{"formula": "Cs₃RbSr₂Ca₂As₄", "sg": "#42", "xc": "r2SCAN meta-GGA", "me* [m0]": 0.25}